[r2SCAN] InGaZnO4 (amorphous, low density, 5.24 g/cm³), O atom (bonded to 2 In and 1 Ga; 3.62 Å from the defect) at interstitial H (charge -1; as a hydroxyl; nearest metals Ga at 2.5 Å, In at 2.6 Å, Zn at 2.8 Å, In at 3.0 Å and In at 3.1 Å) (remark: such values missed their lab check; a learned potential made the glass; metals trap two of the electrons, and in HSE06 such forms are almost never as stable as charge +1): quadrupole coupling C_Q of ¹⁷O = 4.41 MHz, field-gradient asymmetry η = 0.80
[HSE06 on r²SCAN geometries] amorphous In-Ga-Zn-O (In:Ga:Zn = 3:1:2), O atom (bonded to 2 In and 2 Zn; 3.55 Å from the defect) at interstitial H (charge -1; as H on metal; nearest metals Ga at 1.7 Å, In at 1.9 Å, Zn at 2.2 Å, Ga at 3.0 Å and In at 3.4 Å) (remark: such values missed their lab check; a learned potential made the glass; the structure isn't a minimum in HSE06; usually not the lowest form at this charge): quadrupole coupling C_Q of ¹⁷O = -1.09 MHz